DFT results

- substitutional Bi on the Ta site in amorphous TaC, averaged over sites: RPBE on r²SCAN geometries (remark: not checked against measurements; a learned potential made the glass; some hops don't start from their lowest state; some hops differ from the host atom's; sites were chosen for an easy hop of the host's atom) E_bind to an adjacent Ta vacancy (> 0 for attraction) 0.91 eV
- clean Al(111), N atom (bonded to 2 C and Ti; one of 2 alike) of intact adsorbed Ti(NMe2)4, areal coverage of 0.91 per square nanometer: r²SCAN ΔSCF on r²SCAN+rVV10 geometries (remark: not checked against measurements; partly dissociated, with a bond stretched by over 18%; the hole is probably overscreened in this small cell) N 1s binding energy shift with respect to N bound to 2 C and one Ti in gas-phase TDMAT (work function of the adsorbate-free surface added) -0.41 eV, final-state (screening) part of the N 1s shift (relative to N bonded to 2 C and Ti in gaseous Ti(NMe2)4, after adding the adsorbate-free surface's work function) -1.96 eV
- amorphous Ga-Zn oxide (Ga:Zn = 1:5), Ga atom (with a share of the trapped electrons; neighbours O at 1.87, 1.89 and 1.89 Å; nearest metal Zn at 2.41 Å; 1.49 Å from the defect) at an O vacancy with one H 2.3 Å away (charge -1; as H on metal; the missing O was bonded to 1 Ga and 3 Zn; the metals nearest to the vacant site are Zn at 1.3 Å, Ga at 1.5 Å, Zn at 2.0 Å, Zn at 2.4 Å and Zn at 3.5 Å): HSE06 on r²SCAN geometries (remark: such values missed their lab check; a learned potential made the glass; metals trap two of the electrons, and in HSE06 such forms are almost never as stable as charge +1) C_Q(⁷¹Ga) -17.5 MHz, EFG asymmetry parameter η 0.49
- unsupported (0001) nanosheet of 7 cation layers taken from the wurtzite polymorph of ZnO (P6_3mc), 2×2 cell, with 2 × (OH⁻ added on the positive face and H⁺ added on the negative face), doped with 2 N for O and 1 O vacancy per 36 Å² cell, dopants in the outermost cation layer at the polarization's negative face: r²SCAN+rVV10 (remark: not checked against measurements; sensitive to the arrangement of H; the k-mesh can miss a band edge) ionization energy (IE) of the surface toward which the polarization points 3.71 eV, IP on the negative side of the polarization 4.52 eV, electron affinity of the positive polar surface 3.25 eV, electron affinity of the negative polar surface 4.07 eV, calculated band-gap energy (counting any surface states) 0.46 eV
- organosilicate glass (SiCOH) with one methyl group to each Si (modelled as Si22C22O33H66), reaction Si-O + H2S → Si-SH + H-O of one molecule with one Si-O bond, mean over 3 typical bonds: r²SCAN on r²SCAN+rVV10 geometries (remark: the same calculation in r2SCAN+rVV10 missed its lab check on reaction energies; the glass is a bond-switching model) energy change on reaction, starting from the free gas and the gas-free glass (negative when favoured) 1.17 eV
- clean Ni(111), reaction MoCl5 → MoCl4* + Cl* (dissociative adsorption), A = 0.83 nm² per surface cell: r²SCAN+rVV10 (remark: not checked against measurements) adsorption energy prior to reaction, negative for binding -4.82 eV, product energy referenced to the separated reactants -4.93 eV, ΔE_rxn from the separated reactants to the product, at the most favourable site found -5.46 eV
- fluorine incorporated in place of oxygen in an amorphous In-Ga-O network (In-to-Ga ratio of 2 to 1), first shell of the O site before the defect is introduced: Ga at 1.90 Å, In at 2.03 and 2.18 Å: HISS (remark: a learned potential made the glass; not checked against measurements; one site in one model) Fermi level, counted upwards from the conduction band minimum, at which the ion takes two electrons and parts into a neutral O vacancy and a distant ion (charge +1) 0.71 eV
- hafnia, knocked-on oxygen atom, monoclinic baddeleyite lattice (a < b < c, β = 99°), recoil atom with 3-fold Hf coordination, simulation box of 192 atoms at 0 K, initial velocity roughly 3° from [010] and 40° from the vector to a bonded neighbor, along a line passing 1.2 Å from the O atom 2.5 Å in front: r²SCAN molecular dynamics (remark: this method missed its lab check in oxides) threshold displacement energy for any permanent damage 21.6 eV, displacement threshold energy E_d for creating a Frenkel pair of any atom 21.6 eV